{"formula": "gas-phase reaction [CH3][N]1[SiH]2[N]([CH3])[C]12[CH3] → [CH3][N]1[SiH]2[N][C]12[CH3] + CH3", "xc": "r2SCAN-D4//PBE0-D3(BJ)", "enthalpy change for the reaction at 298 K [kJ/mol]": 245.2}
{"formula": "the gas-phase protolysis Ni(tmeda)Cl2 + CH3OH → Ni(tmeda)(CH3O)Cl + HCl", "case": "tmeda: tetramethylethylenediamine", "xc": "PBE0-D3(BJ)//ωB97X-D3(BJ)", "remark": "the same calculation in ωB97M-V missed its lab check on transition metals' reaction enthalpies", "molar reaction enthalpy Δ_rH at T = 298 K [kJ/mol]": 105.3}
{"formula": "the gas-phase reaction GaCp + H2O → Ga(OH) + CpH", "xc": "ωB97M(2)//PBE0-D3(BJ)", "remark": "not checked against measurements", "ΔH(298 K) of reaction [kJ/mol]": 51.4}
{"formula": "gas-phase insertion reaction of SiH2 with AlCl3 giving Al(SiH2Cl)Cl2", "xc": "CCSD(T)//ωB97X-D3(BJ)", "molar reaction enthalpy Δ_rH at T = 298 K [kJ/mol]": -162.6}
{"formula": "gas-phase reaction SeH(iBu) → Se + isobutane", "xc": "r2SCAN-D4//PBE0-D3(BJ)", "remark": "not checked against measurements", "ΔH(298 K) of reaction [kJ/mol]": 159.2}
{"formula": "gas-phase reaction Ga(acac)3 + H2O → Ga(OH)(acac)2 + Hacac", "case": "acac: acetylacetonato", "xc": "r2SCAN-D4//PBE0-D3(BJ)", "remark": "not checked against measurements", "ΔH(298 K) of reaction [kJ/mol]": 61.8}
{"formula": "the gas-phase ligand exchange HfCl4 + SiH2I2 → HfCl3I + SiH2ClI", "xc": "PW6B95-D3(BJ)//ωB97X-D3(BJ)", "remark": "not checked against measurements", "molar reaction enthalpy Δ_rH at T = 298 K [kJ/mol]": 2.3}
{"formula": "gas-phase ligand exchange between Nb(CH3)3Cl2 and AlCl3 to form Nb(CH3)2Cl3 and Al(CH3)Cl2", "xc": "r2SCAN-D4//ωB97X-D3(BJ)", "remark": "not checked against measurements", "molar reaction enthalpy Δ_rH at T = 298 K [kJ/mol]": -15.2}
{"formula": "the gas-phase reaction Al(CH2CHCH2)I2 → Al(CH2CHCH)I + HI", "xc": "rev-vdW-DF2//PBE0-D3(BJ)", "remark": "not checked against measurements", "enthalpy change for the reaction at 298 K [kJ/mol]": 216.6}
{"formula": "gas-phase reaction CH2CHNCH2 → CH2CH + CH2N", "xc": "rev-vdW-DF2//PBE0-D3(BJ)", "remark": "not checked against measurements", "enthalpy change for the reaction at 298 K [kJ/mol]": 369.0}
{"formula": "gas-phase reaction TaI3 → TaI2 + I", "xc": "PBE0-D3(BJ)", "remark": "not checked against measurements; a ground state's spin is unsure", "enthalpy change for the reaction at 298 K [kJ/mol]": 317.9, "ΔS at 298 K and 1 bar [J/(mol K)]": 109}
{"formula": "gas-phase reaction Rh(CH2CHCH2)(CO)2 + HI → RhI(CO)2 + CH3CHCH2", "xc": "PW6B95-D3(BJ)//ωB97X-D3(BJ)", "remark": "the same calculation in ωB97M-V missed its lab check on transition metals' reaction enthalpies", "molar reaction enthalpy Δ_rH at T = 298 K [kJ/mol]": -5.4}
{"formula": "gas-phase oxygen atom transfer reaction RhCl(CO) + N2O → RhOCl(CO) + N2", "xc": "PW6B95-D3(BJ)//ωB97X-D3(BJ)", "remark": "the same calculation in ωB97M-V missed its lab check on transition metals' reaction enthalpies", "molar reaction enthalpy Δ_rH at T = 298 K [kJ/mol]": -116.8}
{"formula": "gas-phase reaction SiCl3N(C(CH3)(NCH3))(CH3) → SiCl3NHCH3 + CH3NCCH2", "xc": "PBE0-D3(BJ)", "remark": "not checked against measurements", "enthalpy change for the reaction at 298 K [kJ/mol]": 169.4, "ΔS at 298 K and 1 bar [J/(mol K)]": 202}
{"formula": "gas-phase reaction VCp2 + H2O → VCp(OH) + CpH", "xc": "r2SCAN-D4//PBE0-D3(BJ)", "remark": "not checked against measurements", "ΔH(298 K) of reaction [kJ/mol]": 114.0}
{"formula": "gas-phase ligand exchange Ru(EtCp)2 + AlH3 → RuH(EtCp) + AlH2(EtCp)", "xc": "ωB97M-V//ωB97X-D3(BJ)", "remark": "not checked against measurements", "molar reaction enthalpy Δ_rH at T = 298 K [kJ/mol]": 274.7, "Gibbs free energy of reaction at 100 °C and 1 bar [kJ/mol]": 247.6, "Gibbs free energy of reaction at 200 °C and 1 bar [kJ/mol]": 240.0, "Gibbs free energy of reaction at 300 °C and 1 bar [kJ/mol]": 232.3, "Gibbs free energy of reaction at 400 °C and 1 bar [kJ/mol]": 224.5}
{"formula": "gas-phase reaction Al(C2H5)2(EtCp) → Al(C2H5)(EtCp) + C2H5", "xc": "r2SCAN-D4//PBE0-D3(BJ)", "remark": "not checked against measurements", "enthalpy change for the reaction at 298 K [kJ/mol]": 271.5}
{"formula": "gas-phase reaction MgMe2 + NH3 → MgMe(NH2) + CH4", "xc": "ωB97M(2)//PBE0-D3(BJ)", "remark": "not checked against measurements", "ΔH(298 K) of reaction [kJ/mol]": -75.3}
{"formula": "gas-phase reaction HfCl4 + SiH(OSiH3)3 → HfHCl3 + SiCl(OSiH3)3", "case": "second reactant: a molecular model of a hydride; surface modeled: silica", "xc": "r2SCAN-D4//ωB97X-D3(BJ)", "remark": "not checked against measurements", "molar reaction enthalpy Δ_rH at T = 298 K [kJ/mol]": 96.4}
{"formula": "gas-phase reaction GaCl2(NHiPr) → GaCl2(NH2) + propene", "xc": "CCSD(T)//PBE0-D3(BJ)", "remark": "not checked against measurements", "ΔH(298 K) of reaction [kJ/mol]": 67.9}
{"formula": "the gas-phase oxidative addition MoCp2 + SiH2Cl2 → MoH(SiHCl2)Cp2", "xc": "r2SCAN-D4//ωB97X-D3(BJ)", "remark": "the same calculation in ωB97M-V missed its lab check on transition metals' reaction enthalpies", "molar reaction enthalpy Δ_rH at T = 298 K [kJ/mol]": -180.2}
{"formula": "gas-phase reaction MoEt6 → MoHEt5 + C2H4", "xc": "ωB97M-V//PBE0-D3(BJ)", "remark": "not checked against measurements", "ΔH(298 K) of reaction [kJ/mol]": 53.3, "reaction Gibbs free energy at 298 K and 1 bar [kJ/mol]": 3, "reaction Gibbs free energy at 500 K and 1 bar [kJ/mol]": -33, "reaction Gibbs free energy at 700 K and 1 bar [kJ/mol]": -68}
{"formula": "gas-phase reaction WCl6 + CH3OH → W(CH3O)Cl5 + HCl", "xc": "PBE0-D3(BJ)//ωB97X-D3(BJ)", "remark": "the same calculation in ωB97M-V missed its lab check on transition metals' reaction enthalpies", "molar reaction enthalpy Δ_rH at T = 298 K [kJ/mol]": -54.9}
{"formula": "the gas-phase reaction Al(OMe)3 + H2S → Al(OMe)2(SH) + MeOH", "xc": "PBE0-D3(BJ)", "remark": "not checked against measurements", "ΔH(298 K) of reaction [kJ/mol]": 13.9, "reaction entropy change at 298 K, 1 bar [J/(mol K)]": 19}
{"formula": "gas-phase reaction WF6 + Si(OSiH3)3 → WF5 + SiF(OSiH3)3", "case": "second reactant: a molecular model of an E′ centre, which is a threefold Si with an unpaired electron; surface modeled: silica", "xc": "r2SCAN-D4//ωB97X-D3(BJ)", "remark": "not checked against measurements; strong spin-orbit coupling is left out", "molar reaction enthalpy Δ_rH at T = 298 K [kJ/mol]": -134.4}
{"formula": "the gas-phase reaction cyclo[C(CHCH2)CHCHCHCHCH] → cyclo[C(CCH)CHCHCHCHCH] + H2", "xc": "RPBE//PBE0-D3(BJ)", "remark": "not checked against measurements", "enthalpy change for the reaction at 298 K [kJ/mol]": 158.7}
{"formula": "gas-phase ligand exchange between TiBr4 and SiH2Cl2 to form TiHBr3 and SiHBrCl2", "xc": "CCSD(T)//ωB97X-D3(BJ)", "remark": "not checked against measurements", "molar reaction enthalpy Δ_rH at T = 298 K [kJ/mol]": 93.4}
{"formula": "gas-phase ligand exchange Ru(EtCp)(dmpd) + Al(CH3)3 → Ru(dmpd)(CH3) + Al(EtCp)(CH3)2", "case": "dmpd: 2,4-dimethylpentadienyl", "xc": "PBE0-D3(BJ)//ωB97X-D3(BJ)", "remark": "not checked against measurements", "molar reaction enthalpy Δ_rH at T = 298 K [kJ/mol]": 233.3}
{"formula": "gas-phase oxidative addition Ru(cod)(CO)2 + H2 → RuH2(cod)(CO)2", "case": "cod: 1,5-cyclooctadiene", "xc": "PW6B95-D3(BJ)//ωB97X-D3(BJ)", "remark": "the same calculation in ωB97M-V missed its lab check on transition metals' reaction enthalpies", "molar reaction enthalpy Δ_rH at T = 298 K [kJ/mol]": -72.4}
{"formula": "the gas-phase abstraction AlH(CH3)2 + NH2 → AlH(CH2)(CH3) + NH3", "xc": "PW6B95-D3(BJ)//ωB97X-D3(BJ)", "molar reaction enthalpy Δ_rH at T = 298 K [kJ/mol]": -35.4}
{"formula": "gas-phase reaction Ti(OMe)4 → TiH(OMe)3 + HCHO", "xc": "CCSD(T)//PBE0-D3(BJ)", "remark": "not checked against measurements", "ΔH(298 K) of reaction [kJ/mol]": 229.0}
{"formula": "gas-phase reaction CH3C(NH)NH2 → CH3CN + NH3", "xc": "optB88-vdW//PBE0-D3(BJ)", "remark": "not checked against measurements", "enthalpy change for the reaction at 298 K [kJ/mol]": 40.0}